Computed values

- PtTeF2 in P21/m: r2SCAN+rVV10 lowest optical phonon at the zone centre (negative if imaginary) 47.23 cm⁻¹
- TiNbCoSi2 in I-4m2, at 7.5 GPa: PBEsol volume 14 Å³/atom